First-principles data

1. reaction Ti(CH2)* → Ti* + CH2* on Si/Ti-terminated C54-TiSi2(131) (axes a < b < c): optB88-vdW//rev-vdW-DF2 (remark: the same calculation in rev-vdW-DF2 missed its lab check) ETS − EIS, with the adsorbed reactant as initial state 0.38 eV
2. decomposition of surface-bound cyclopentadienyl into an adsorbed CCHCHCHCH ring and one hydrogen adatom on the aluminum-terminated (10-11) face of Ni2Al3: r2SCAN+rVV10//rev-vdW-DF2 (remark: the same calculation in rev-vdW-DF2 missed its lab check; a much lower path may exist) ETS − EIS, with the adsorbed reactant as initial state 1.54 eV
3. the reaction Al(N(CH3)2)2(CH3)* → Al(N(CH3)2)(CH3)* + N(CH3)2* on Al-terminated Al3Ti(110) precovered with 8.6 C per nm², 1.4 nm² cell: optB88-vdW//rev-vdW-DF2 (remark: the same calculation in rev-vdW-DF2 missed its lab check on clean surfaces' barriers; the surface itself rearranges; the layer rearranges into a lower form than its reference; the layer has a lower arrangement that the search missed; counts from the reactant's rearranged layer; may include a further rebuilding of the surface) ETS − EIS, with the adsorbed reactant as initial state 0.48 eV, reverse activation barrier from the separately adsorbed products 0.41 eV
4. the reaction CH3CHCH* → CH3CCH* + H* on Al/Ru-terminated RuAl(110): rev-vdW-DF2 (remark: this method missed its lab check; the saddle is mainly another motion than the bond's breaking) ETS − EIS, with the adsorbed reactant as initial state 0.42 eV